DFT results

| compound | symmetry | system | functional | remark | defect formation energy [eV] |
|---|---|---|---|---|---|
| trigonal Sn3SeTe2 | #164 | neutral tin-site vacancy (next to 6 Te), 24-atom simulation cell, with respect to the elemental phases | DFT-r2SCAN | doubtful | 0.42 |
| triclinic ordered Hg0.5Zn0.5Ga2S4 | #1 | neutral sulfur-site vacancy (site 2 of 4), 28-atom simulation cell, with respect to the elemental phases | DFT-PBE | - | 2.51 |
| cubic ReO3 | Pm-3m | neutral O vacancy, 32-atom cell, Re-rich | DFT-PBE | - | 2.07 |
| rhombohedral Li16Nb2N8O | #148 | neutral native oxygen interstitial, 27-atom simulation cell, with respect to the elemental phases | AM05 | doubtful: it includes the strain energy of another functional's geometry | -0.64 |
| rhombohedral HfZrCN | #160 | neutral hafnium-site vacancy, 28-atom simulation cell, with respect to the elemental phases | optB88-vdW | doubtful: it includes the strain energy of another functional's geometry | 5.39 |
| monoclinic ordered MoS1.75Se0.25 | #6 | neutral molybdenum-site vacancy (site 2 of 4), 24-atom simulation cell, with respect to the elemental phases | PBE+D3(BJ) | - | 6.06 |
| tetragonal Ti2CdPb | #139 | neutral titanium antisite on the cadmium site, 32-atom simulation cell, with respect to the elemental phases | SevenNet-l3i5 (machine-learned potential) | - | 0.06 |
| rhombohedral Ca2NBr | #166 | neutral native bromine interstitial, +2.25% biaxial epitaxial strain on (0001) (ordered-phase indexing), 28-atom simulation cell, elemental phases as reference | DFT-PBEsol | - | 2.24 |
| trigonal In6AsSb5 | #156 | neutral antimony antisite on the indium site (site 6 of 6), 36-atom simulation cell, with respect to the elemental phases | DFT-r2SCAN | - | 1.73 |
| paraelectric SbSI | #62 | neutral antimony-site vacancy, 24-atom simulation cell, with respect to the elemental phases | rev-vdW-DF2 | - | 2.65 |
| cubic PdCd3 | #221 | neutral native cadmium interstitial, 32-atom host supercell, Pd-rich regime | vdW-DF-cx | doubtful: it includes the strain energy of another functional's geometry | 3.40 |
| 3C-SiC | F-43m | neutral C vacancy, 54-atom cell, C-rich | PBE+D3(BJ) | doubtful: it includes the strain energy of another functional's geometry | 4.57 |
| trigonal Ti3Co3GeSi2 | #157 | neutral germanium antisite on the silicon site, 27-atom simulation cell, with respect to the elemental phases | rSCAN | doubtful: it includes the strain energy of another functional's geometry | 0.50 |
| tetragonal MoGeSi | #107 | neutral molybdenum-site vacancy, 27-atom simulation cell, with respect to the elemental phases | DFT-PBE | - | 2.89 |
| fcc Ir | - | neutral hydrogen in an interstitial position, 36-atom simulation cell, with respect to the elemental phases | DFT-PBEsol | - | 0.78 |
| RuCuAl4 | P4/mmm | neutral Ru-on-Cu antisite, 24-atom cell, from the pure elements | DFT-PBEsol | - | -1.47 |